Calculated properties

When Mg3RhCd2 (space group P4/mmm, #123) is calculated with HSE06, the theoretical VBM–CBM gap is 0.00 eV.

We ran OFR2 on Mg2Zn2SeTe3 (space group P-4m2, #115) (+0.75% shear, axes [100] and [001]) and found that its elastic strain energy is 0.092 meV/atom and its σ_shear is 0.147 GPa.

We ran r²SCAN on Cs2PdSe2 (space group Immm) and found that its minimum optical phonon frequency ω_min at the Γ point (imaginary modes negative) is 41.62 cm⁻¹, its mean high-frequency relative permittivity is 5.800 and its n_avg (long-wavelength limit, mean over directions) is 2.408.

We ran MS2 on InSnBi (space group F-43m) and found that its formation energy per atom is 0.10 eV/atom.